DFT results

Task: estimate the r2SCAN result for Hf5VSb2 (I4/mcm).
Answer: field gradient Vzz (V) -1.64 ×10²¹ V/m², field gradient's asymmetry (V) 0.00, quadrupole coupling size (V) 2.06 MHz, highest NQR line (V) 0.442 MHz, field gradient Vzz (Sb) 14.9 ×10²¹ V/m² and field gradient's asymmetry (Sb) 0.81